ωB97M-V/C-PCM//B3LYP-D4 run on neutral Si–N hydrolysis of Si(NH₂)₂F-NH₂ (Si3N4 cluster model) in water, alternative associative route rather than the lowest found, in neat water with 3 additional explicit waters (remark: this method missed its lab check; ωB97M-V's Si-N barriers are far below those from measured etch rates) finished: Gibbs energy of activation at 25 °C taken as the largest increase from the reactants or any preceding minimum = 73.8 kJ mol⁻¹
LC-ωPBE-D3(BJ)/SMD//B3LYP-D4 run on the aqueous cleavage of the Si-H bond of Si(GeH3)F2-H (a cluster model of SiGe) by HF, 3 further explicit waters, etchant at 1 mol/L, associative path (remark: this method missed its lab check) finished: Gibbs energy of activation at 25 °C taken as the largest increase from the reactants or any preceding minimum = 60.6 kJ mol⁻¹, log10 of the Eyring rate constant per bond (s⁻¹) at 25 °C and 1 M etchant = 2.2
ωB97M-V/C-PCM//B3LYP-D4 run on aqueous cleavage of the P-O bond of PO(OH)2-OSi(OH)3 (a cluster model of phosphosilicate glass) by water (helped by H3PO4), 1 M etchant, 3 more waters treated explicitly, associative channel (remark: this method missed its lab check) finished: Gibbs energy of activation at 25 °C taken as the largest increase from the reactants or any preceding minimum = 98.7 kJ mol⁻¹, log10 of the Eyring rate constant per bond (s⁻¹) at 25 °C and 1 M etchant = -4.5
LC-ωPBE-D3(BJ)/SMD//B3LYP-D4 run on cleavage of the Y–O bond by aqueous HF₂⁻ in the Y(OH)F(H₂O)-OY(OH)₂(H₂O) cluster model of Y₂O₃, 3 addl. explicit H2O, 1 M etchant, alt. path (not lowest found), ligand association at the metal first (remark: this method missed its lab check; the metal has fewer neighbors than in many solids, so may react far more easily than its film; the metal may hold too few waters; ωB97M-V's barriers on metals are below measured ones; forms with a further bridge, which can be much lower, were left out) finished: Gibbs energy of activation at 25 °C taken as the largest increase from the reactants or any preceding minimum = 45.4 kJ mol⁻¹
r2SCAN-D4/SMD//B3LYP-D4 run on the aqueous oxidation of the Ge-H bond of Ge(SiH3)2F-H (a cluster model of SiGe) by H2O2, 3 further explicit waters, etchant at 1 mol/L, multistep oxidation (remark: this method missed its lab check; ωB97M-V's barriers for Ge and SiGe are far above those from measured etch rates) finished: Gibbs energy of activation at 25 °C taken as the largest increase from the reactants or any preceding minimum = 98.4 kJ mol⁻¹, log10 of the Eyring rate constant per bond (s⁻¹) at 25 °C and 1 M etchant = -4.5
PBE0-D3(BJ)/SMD//B3LYP-D4 run on aq. H₂O₂ oxidation of Ga(OH)₂(H₂O)-AsH₂ (Ga-As bond, GaAs cluster model), 1 further explicit water, etchant at 1 mol/L, multistep oxidation (remark: this method missed its lab check; B3LYP-D4 and ωB97M-V disagree, so the saddle may be misplaced; the metal has fewer neighbors than in many solids, so may react far more easily than its film; the metal may hold too few waters; ωB97M-V's barriers on metals are below measured ones) finished: Gibbs energy of activation at 25 °C taken as the largest increase from the reactants or any preceding minimum = 90.4 kJ mol⁻¹, log10 of the Eyring rate constant per bond (s⁻¹) at 25 °C and 1 M etchant = -3.0
PBE0-D3(BJ)/SMD//B3LYP-D4 run on H₂PO₄⁻-induced splitting of the Al–O bond in a water-solvated aluminum silicate cluster (Al(OH)₂(H₂O)-OSi(OH)₃), 3 additional explicit H₂O, etchant at 1 mol L⁻¹, path starting with binding of the new group at the metal center (remark: this method missed its lab check; the metal has fewer neighbors than in many solids, so may react far more easily than its film; the metal may hold too few waters; ωB97M-V's barriers on metals are below measured ones; forms with a further bridge, which can be much lower, were left out) finished: Gibbs energy of activation at 25 °C taken as the largest increase from the reactants or any preceding minimum = 48.0 kJ mol⁻¹, log10 of the Eyring rate constant per bond (s⁻¹) at 25 °C and 1 M etchant = 4.4
ωB97M-V/SMD//B3LYP-D4 run on H₃O⁺-assisted cleavage of the Sn–O bond by HF in water for the Sn(OH)₃-OSn(OH)₃ cluster model of SnO₂, 1 M pre-complexed etchant, +3 explicit H2O, new metal-ligand bond forms first (remark: this method missed its lab check; the metal has fewer neighbors than in many solids, so may react far more easily than its film; the metal may hold too few waters; ωB97M-V's barriers on metals are below measured ones; forms with a further bridge, which can be much lower, were left out) finished: Gibbs energy of activation at 25 °C taken as the largest increase from the reactants or any preceding minimum = 46.8 kJ mol⁻¹, log10 of the Eyring rate constant per bond (s⁻¹) at 25 °C and 1 M preassociated etchant = 4.6
ωB97M-V/SMD//B3LYP-D4 run on aqueous Y-O scission with H₂O₂ as the etching species (no O-O cleavage, Y(OH)₂(H₂O)-OY(OH)₂(H₂O) cluster for Y₂O₃), 3 additional explicit H₂O, etchant at 1 mol L⁻¹, path starting with binding of the new group at the metal center (remark: this method missed its lab check; the metal has fewer neighbors than in many solids, so may react far more easily than its film; the metal may hold too few waters; ωB97M-V's barriers on metals are below measured ones; forms with a further bridge, which can be much lower, were left out) finished: Gibbs energy of activation at 25 °C taken as the largest increase from the reactants or any preceding minimum = 51.7 kJ mol⁻¹, log10 of the Eyring rate constant per bond (s⁻¹) at 25 °C and 1 M etchant = 3.7
ωB97M-V/C-PCM//B3LYP-D4 run on hydrolytic cleavage of the gallium–nitrogen bond of the GaN model compound Ga(OH)₂(H₂O)-NHGa(OH)₂(H₂O) by H2O in an aqueous medium, hydrolyzed in pure water, 3 more waters included explicitly (remark: this method missed its lab check; the metal has fewer neighbors than in many solids, so may react far more easily than its film; the metal may hold too few waters; ωB97M-V's barriers on metals are below measured ones; forms with a further bridge, which can be much lower, were left out) finished: Gibbs energy of activation at 25 °C taken as the largest increase from the reactants or any preceding minimum = 45.4 kJ mol⁻¹, log10(k_Eyring/s⁻¹) per bond at 25 °C in pure water = 4.8
r2SCAN-D4/SMD//B3LYP-D4 run on the aqueous cleavage of the Si-Si bond of SiF-Si across the dimer of a nine-atom cage cut from Si(100) and capped with H (a cluster model of silicon) by HF2⁻, 3 further explicit waters, etchant at 1 mol/L, associative path (remark: this method missed its lab check) finished: Gibbs energy of activation at 25 °C taken as the largest increase from the reactants or any preceding minimum = 46.4 kJ mol⁻¹, log10 of the Eyring rate constant per bond (s⁻¹) at 25 °C and 1 M etchant = 4.7
LC-ωPBE-D3(BJ)/SMD//B3LYP-D4 run on rupture of the Si–O linkage of Si(OSiH₃)₂(OH)-OSiH₃ (a molecular model of SiO₂) on attack by HF together with H₃PO₄ in water, associative mechanism, 3 additional explicit waters, preformed etchant complex at 1 mol/L (remark: this method missed its lab check) finished: Gibbs energy of activation at 25 °C taken as the largest increase from the reactants or any preceding minimum = 66.2 kJ mol⁻¹, log10 of the Eyring rate constant per bond (s⁻¹) at 25 °C and 1 M preassociated etchant = 1.2
ωB97M-V/SMD//B3LYP-D4 run on cleavage of the Si–O bond by aqueous HF₂⁻ in the Si(OH)₃-OSiH₃ cluster model of SiO₂, 1 M etchant, 4 more waters treated explicitly, associative channel (remark: this method missed its lab check) finished: Gibbs energy of activation at 25 °C taken as the largest increase from the reactants or any preceding minimum = 51.3 kJ mol⁻¹, log10 of the Eyring rate constant per bond (s⁻¹) at 25 °C and 1 M etchant = 3.8, decimal logarithm of the second-order Eyring rate coefficient per bond in dm³ mol⁻¹ s⁻¹ at 25 °C and infinite dilution = 3.8
LC-ωPBE-D3(BJ)/SMD//B3LYP-D4 run on the aqueous cleavage of the Si-Ge bond of Si(OH)3-GeH3 (a cluster model of SiGe) by OH⁻, 3 further explicit waters, etchant at 1 mol/L, associative path (remark: this method missed its lab check; ωB97M-V's barriers for Ge and SiGe are far above those from measured etch rates) finished: Gibbs energy of activation at 25 °C taken as the largest increase from the reactants or any preceding minimum = 55.0 kJ mol⁻¹, log10 of the Eyring rate constant per bond (s⁻¹) at 25 °C and 1 M etchant = 3.2
PBE0-D3(BJ)/SMD//B3LYP-D4 run on the aqueous cleavage of the Si-O bond of Si(OCH3)2(CH2OC(O)(CH2CH2CH3))-OCH3 by OH⁻, 3 further explicit waters, etchant at 1 mol/L, associative path (remark: this method missed its lab check) finished: Gibbs energy of activation at 25 °C taken as the largest increase from the reactants or any preceding minimum = 69.9 kJ mol⁻¹, log10 of the Eyring rate constant per bond (s⁻¹) at 25 °C and 1 M etchant = 0.5
PBE0-D3(BJ)/SMD//B3LYP-D4 run on the aqueous cleavage of the Si-O bond of Si(OH)3-OZr(OH)3 (a cluster model of a silicate of Zr) by HF2⁻, 3 further explicit waters, etchant at 1 mol/L, associative path (remark: this method missed its lab check; the metal has fewer neighbors than in many solids, so may react far more easily than its film; the metal may hold too few waters; forms with a further bridge, which can be much lower, were left out) finished: Gibbs energy of activation at 25 °C taken as the largest increase from the reactants or any preceding minimum = 53.0 kJ mol⁻¹, log10 of the Eyring rate constant per bond (s⁻¹) at 25 °C and 1 M etchant = 3.5